DFT results

BaBiCs (Pnma)
functional: DFT (r2SCAN)
incompressibility: 16 GPa

Cu<sub>2</sub>LiSn (Fm-3m)
functional: DFT (r2SCAN)
spin polarization of the current (negative for minority spin): 0.00 %
smallest principal plasma frequency: 7.67 eV
maximum plasma frequency over all directions: 7.67 eV
ρλ product: 10.4 10⁻¹⁶ Ω m²
product of bulk resistivity and mean free path along the most favourable axis: 10.4 10⁻¹⁶ Ω m²
resistivity times electron mean free path along the axis where the product is largest: 10.4 10⁻¹⁶ Ω m²

MgNaRbSb (P4/nmm)
functional: DFT (r2SCAN)
transparency bandwidth above the lowest plasmon energy: 0.64 eV
energy width of the hyperbolic regime: 0.81 eV
CIELAB chroma C*<sub>ab</sub>: 17
L*: 59
CIE a*: 16
b* color value (+ yellow, − blue): 6

Bi<sub>3</sub>Tl (R-3m)
functional: r2SCAN+rVV10
modulus of elasticity in shear: 11 GPa
modulus of elasticity: 31 GPa

BaCuO<sub>4</sub> (P-1)
functional: Boltzmann equation in r2SCAN+U
proportion of κ<sub>lat</sub> due to intermode phonon tunnelling at room temperature (Boltzmann transport, r²SCAN+U): 7.86 %
r2SCAN+U BTE mode-averaged phonon linewidth normalized by frequency at room temperature: 3.88 %

AgAsIn<sub>2</sub>Te<sub>2</sub> (I-4m2)
functional: hybrid DFT (HSE06)
calculated E<sub>gap</sub>: 0.52 eV

Ca<sub>2</sub>O<sub>3</sub>Sr (P-3m1)
functional: DFT (r2SCAN)
density ρ: 4.02 g cm⁻³
decomposition energy ΔE<sub>d</sub> (compound minus competing phases): 25 meV per atom
cohesion energy: 5.53 eV atom⁻¹

As<sub>2</sub>MoTe<sub>2</sub> (P6<sub>3</sub>/mmc)
functional: r2SCAN+rVV10
magnetic moment: 0.00 Bohr magnetons per atom

ordered RbBr<sub>0.5</sub>Cl<sub>2.5</sub> (P2<sub>1</sub>/m)
functional: r2SCAN+rVV10
atomic volume: 29.6 Å³ per atom

Cs<sub>3</sub>Mg<sub>3</sub>O<sub>16</sub>VW<sub>3</sub> (R3c)
functional: r2SCAN+U
modulus of elasticity in shear: 14 GPa
modulus of elasticity: 35 GPa

Co10Al3B8 (Immm)
functional: DFT (r2SCAN)
maximum magnetic moment on an individual atom: 0.81 μ_B
spontaneous magnetization: 0.00 T
absolute DOS spin polarization at E<sub>F</sub>: 0.00 %
energy of the lowest non-ferromagnetic order relative to the ferromagnetic state: -17 meV per magnetic atom

LuCuZn2Te4 (R3m)
functional: an optimally tuned hybrid with spin-orbit coupling
calculated E<sub>gap</sub>: 1.20 eV

ordered Sn<sub>0.2</sub>Ge<sub>0.8</sub>Te (R3m), temperature: 600, bands: hse06, carriers: holes, doping: 19
functional: strained cells' stresses (r2SCAN+rVV10)
longitudinal elastic constant c<sub>l</sub> (input to AMSET): 72 GPa

Zr3Ta2CuSn3 (P63/mcm)
functional: DFT (r2SCAN)
magnetic moment: 0.00 Bohr magnetons per atom

H<sub>2</sub>MgMo<sub>2</sub>N<sub>4</sub> (P-3m1), (0001) face
functional: r2SCAN+rVV10
E<sub>surf</sub>: 0.27 J m-2

C<sub>29</sub>H<sub>4</sub> (P-1)
functional: DFT (r2SCAN)
density ρ: 2.04 g cm⁻³
decomposition energy ΔE<sub>d</sub> (compound minus competing phases): 34 meV per atom
cohesion energy: 6.98 eV atom⁻¹

Li<sub>3</sub>O<sub>12</sub>W<sub>2</sub>Y<sub>3</sub> (Ia-3d)
functional: hybrid DFT (HSE06)
atomic volume: 11.3 Å³ per atom

C<sub>3</sub>Sc<sub>4</sub> (I-43d)
functional: r2SCAN+rVV10
atomic volume: 13.2 Å³ per atom

O<sub>3</sub>PbTe (P4<sub>1</sub>), temperature: 300
functional: DFT (PBEsol)
c-axis lattice thermal conductivity at room temperature (BTE, PBEsol): 0.87 W m⁻¹ K⁻¹

Ti3S4 (P63/m)
functional: DFT (PBEsol)
density ρ: 3.54 g cm⁻³
decomposition energy ΔE<sub>d</sub> (compound minus competing phases): -20 meV per atom
Fermi-level density of states: 0.24 per eV per atom
experimental value: Ti3S4 (phase not stated): density 3.75 g/cm³

KPtRb (Pnma), (011) face
functional: r2SCAN+rVV10
E<sub>surf</sub>: 0.37 J m-2

As<sub>2</sub>GaGeK (R3m)
functional: r2SCAN+rVV10
incompressibility: 46 GPa

NbO<sub>5</sub>V (Cm)
functional: r2SCAN+rVV10
ΔE<sub>f</sub>: -2.68 eV atom⁻¹

AlSbSe (Pm)
functional: DFT (r2SCAN)
high-frequency dielectric constant ε<sub>∞</sub> (r2SCAN): 6.99